Simulation summary

According to r2SCAN, LaHfPt2Al in I-4m2 has a plasma frequency of 3.39 eV, a rms Fermi velocity of 3.63 ×10⁵ m/s, a resistivity times mean free path of 16.8 ×10⁻¹⁶ Ω m², a lowest plasma frequency of 1.88 eV, a highest plasma frequency of 3.93 eV and a resistivity times mean free path along best axis of 12.6 ×10⁻¹⁶ Ω m². At the r2SCAN+rVV10 level, Ba2GaAsP in Pmmn shows a states at the Fermi level per eV per atom of its element (Ba 5d) of 0.36, a states at the Fermi level per eV per atom of its element (Ga 4s) of 0.069, a states at the Fermi level per eV per atom of its element (Ga 4p) of 0.59, a states at the Fermi level per eV per atom of its element (As 4s) of 0.002, a states at the Fermi level per eV per atom of its element (As 4p) of 0.14 and a states at the Fermi level per eV per atom of its element (P 3p) of 0.16. According to r2SCAN+U, Ba2TiNbO6 in Fm-3m has an absorption of a small sphere in water (400 to 700 nm) of 0.90 μm²/μm³ and an absorption of a small sphere in water (700 to 1350 nm) of 28 μm²/μm³. According to r2SCAN shifted to the HSE06 gap, Na3MoN3 in Cc has a calculated onset above band gap of 0.22 eV, an onset of direct absorption at 10 per μm of 3.19 eV, a direct absorption at 589 nm of 0.00 per μm and an efficiency of an ideal solar cell 0.5 μm thick by direct absorption of 8.3 %. At the r2SCAN level, Rh5Sn2Ge in Pbam shows a formation energy of -0.44 eV/atom. At the r2SCAN level, Sc2ZrZn6 in P6/mmm shows a quadrupole coupling size (Zr) of 38.0 MHz, a highest NQR line (Zr) of 11.4 MHz, a field gradient Vzz (Zn) of 6.66 ×10²¹ V/m², a field gradient's asymmetry (Zn) of 0.36, a quadrupole coupling size (Zn) of 19.6 MHz and a highest NQR line (Zn) of 5.75 MHz. According to r2SCAN, CaMgOS in Pca21 has a gap slope with pressure of -23.4 meV/GPa, a calculated gap slope with log volume of 1.77 eV, a calculated least direct gap slope with log volume of 2.06 eV and a hydrostatic bulk modulus of 75.4 GPa. At the r2SCAN level, ScMg2Ga in P4/mmm shows a resistivity times mean free path along worst axis of 17.3 ×10⁻¹⁶ Ω m².